First-principles data

| Crystal | Symmetry | Case | Theory | Remark | Result |
|---|---|---|---|---|---|
| monoclinic Cs2RbCrO4 | P21 | - | r2SCAN+U | the crystal is unstable | energy to give off O2 6.86 eV per molecule |
| tetragonal Li2TlLaO4 | I-42m | - | a search for the first decomposition (r2SCAN), in part estimated by learned potentials | the crystal is unstable | energy to give off O2 0.65 eV per molecule |
| monoclinic Ba2NdBiO6 | P21/c | - | r2SCAN | - | energy to give off O2 3.56 eV per molecule; mass that the first step gives off as O2 2.2 % |
| cubic NaRa2IO6 | Fm-3m | - | r2SCAN | - | energy to give off O2 3.29 eV per molecule; mass that the first step gives off as O2 9.2 % |
| monoclinic Ba2NdFeO5 | P21/c | - | r2SCAN+U | the crystal is unstable | energy to give off O2 6.44 eV per molecule |
| orthorhombic Ag7O8(NO3) | Fmm2 | - | r2SCAN | - | energy to give off O2 0.02 eV per molecule; mass that the first step gives off as O2 3.4 % |
| CsKCrO4 | P3m1 | - | r2SCAN | the crystal is unstable | energy to give off O2 4.64 eV per molecule |
| SrLaFe2O6 | R-3 | - | r2SCAN+U | - | energy to give off O2 1.52 eV per molecule; mass that the first step gives off as O2 1.8 % |
| tetragonal Rb3CrO4F | I4/mcm | - | r2SCAN | - | energy to give off O2 5.57 eV per molecule; mass that the first step gives off as O2 3.6 % |
| cubic Ba2MgPuO6 | Fm-3m | - | r2SCAN | - | energy to give off O2 4.46 eV per molecule; mass that the first step gives off as O2 2.5 % |
| orthorhombic KPb2AcO6 | Pmn21 | - | r2SCAN | the crystal is unstable | energy to give off O2 -0.14 eV per molecule |
| tetragonal Li2SrPbO4 | I-42m | - | r2SCAN | the crystal is unstable | energy to give off O2 1.47 eV per molecule |
| Ra3FeO5 | I422 | - | r2SCAN | - | energy to give off O2 5.53 eV per molecule; mass that the first step gives off as O2 1.0 % |
| Ra2FeO4 | I4/mmm | - | r2SCAN | the crystal is unstable | energy to give off O2 3.92 eV per molecule |
| tetragonal LiTlO2 | I41/amd | - | r2SCAN | the crystal is unstable | energy to give off O2 1.63 eV per molecule |
| tetragonal SrGdNiO4 | I4mm | - | r2SCAN | the crystal is unstable | energy to give off O2 2.50 eV per molecule |
| NaBa2IO6 | Fm-3m | - | r2SCAN | - | energy to give off O2 3.02 eV per molecule; mass that the first step gives off as O2 12.3 % |
| monoclinic La3AuO6 | P2/m | - | r2SCAN | - | energy to give off O2 2.06 eV per molecule; mass that the first step gives off as O2 3.4 % |
| hexagonal K3NaOs2O9 | P63/mmc | - | r2SCAN | - | energy to give off O2 2.87 eV per molecule; mass that the first step gives off as O2 3.2 % |
| Pb2AuReO6 | P-1 | species: O2, start: crystal | r2SCAN | the crystal is unstable | energy to give off O2 0.42 eV per molecule |
| BaBi2O6 | P-31m | - | r2SCAN | - | energy to give off O2 0.30 eV per molecule; mass that the first step gives off as O2 1.8 % |
| Sr2ZrSnO6 | P21/c | species: O2 | r2SCAN | - | energy to give off O2 6.61 eV per molecule; mass that the first step gives off as O2 6.7 % |
| monoclinic Na3BaIO6 | C2 | - | r2SCAN | the crystal is unstable | energy to give off O2 1.35 eV per molecule |
| Sr2ScRuO6 | P21/c | - | r2SCAN | - | energy to give off O2 4.83 eV per molecule; mass that the first step gives off as O2 9.6 % |
| monoclinic AgO | - | - | r2SCAN | - | energy to give off O2 0.30 eV per molecule; mass that the first step gives off as O2 6.5 % |
| tetragonal KOsO4 | I41/a | - | r2SCAN | - | energy to give off O2 2.06 eV per molecule; mass that the first step gives off as O2 5.5 % |
| Rb2Li2PbO4 | C2/m | - | r2SCAN | - | energy to give off O2 2.64 eV per molecule; mass that the first step gives off as O2 2.3 % |
| LiSr2IO6 | C2/m | - | r2SCAN | - | energy to give off O2 2.67 eV per molecule; mass that the first step gives off as O2 15.8 % |
| K2CrO4 | P-3m1 | - | r2SCAN | the crystal is unstable | energy to give off O2 4.58 eV per molecule |
| Ba3Mn2O8 | R-3m | - | r2SCAN+U | the crystal is unstable | energy to give off O2 0.60 eV per molecule |
| tetragonal SrO2 | I4/mmm | - | r2SCAN | - | energy to give off O2 0.63 eV per molecule; mass that the first step gives off as O2 13.4 % |
| trigonal Rb2CrO4 | P-3m1 | - | r2SCAN+U | the crystal is unstable | energy to give off O2 4.81 eV per molecule |